First-principles data

| Formula | Space group | System | Functional | Remark | Defect formation enthalpy ΔHf [eV] |
|---|---|---|---|---|---|
| CaIn₆Ga intermetallic | P4/mmm | neutral missing In atom (V_In) (site 1 of 2), 32-site supercell, all Δμ = 0 relative to the elemental phases | HSE06 | doubtful: it includes the strain energy of another functional's geometry | 0.69 |
| rubidium silver gold hydride Rb₂AgAuH₆ | I4/mmm | neutral missing Ag atom (V_Ag), 40-site supercell, all Δμ = 0 relative to the elemental phases | AM05 | doubtful: it includes the strain energy of another functional's geometry | 1.35 |
| strontium gallium nitride Sr₃Ga₃N₅ | P1̄ | neutral missing Sr atom (V_Sr) (site 3 of 3), 44-site supercell, all Δμ = 0 relative to the elemental phases | HSE06 | - | 4.94 |
| lanthanum iron nickel germanide La₂FeNiGe₄ | Amm2 | neutral antisite Ni on the Fe sublattice (Ni_Fe), 32-site supercell, all Δμ = 0 relative to the elemental phases | r2SCAN+rVV10 | - | -1.30 |
| zirconium indium antimonide ZrInSb₂ | Amm2 | neutral antisite Zr on the Sb sublattice (Zr_Sb) (5-fold site), 24-site supercell, all Δμ = 0 relative to the elemental phases | r2SCAN+D3(BJ)-ATM+SOC | doubtful: it includes the strain energy of another functional's geometry | 1.96 |
| vanadium manganese telluride VMn₃Te₈ | - | neutral antisite vanadium on the Te sublattice (next to 3 Mn) in a sheet, 36-site supercell, all Δμ = 0 relative to the elemental phases | PBEsol | doubtful: the cells may be in different spin or electronic states, so their differences needn't come from the stated change | 2.31 |
| MgZr₅In₆ intermetallic | P1̄ | neutral missing Zr atom (V_Zr) (next to 8 In, 1 Mg and 3 Zr), 24-site supercell, all Δμ = 0 relative to the elemental phases | r²SCAN | - | 1.20 |
| CsRbHgSn | Amm2 | neutral Sn vacancy (6-fold site), 32-atom cell, from the pure elements | HSE06 | doubtful: it includes the strain energy of another functional's geometry | 1.50 |
| As₂Ga₅PSb₂ | P1 | neutral antisite P on the Ga sublattice (P_Ga) (site 2 of 5), 30-site supercell, all Δμ = 0 relative to the elemental phases | PBEsol | - | 1.95 |
| hafnium titanium nitride HfTi₅N₄ | P1̄ | neutral missing N atom (V_N) (next to 1 Hf and 5 Ti), 30-site supercell, all Δμ = 0 relative to the elemental phases | PET-OMat-S (machine-learned potential) | - | 3.88 |
| tantalum niobium oxide TaNb₃O₁₀ | P1 | neutral missing O atom (V_O) (site 10 of 10), 28-site supercell, all Δμ = 0 relative to the elemental phases | MACE-MPA-0+D3(BJ) (machine-learned potential) | - | 5.09 |
| MgLaSb2 | P4/nmm | neutral La interstitial, 64-atom cell, from the pure elements | r²SCAN | doubtful | 1.94 |